DFT results

cubic double perovskite barium yttrium ruthenate
functional: a test of r²SCAN+rVV10's magnetic order (no splitting calculated)
mean AM spin splitting at the HSE06 level: 0.000 eV

hexagonal La-Co-Zn compound LaCo4Zn [P-6m2, No. 187]
functional: DFT-r2SCAN
volume: 14.9 A^3/atom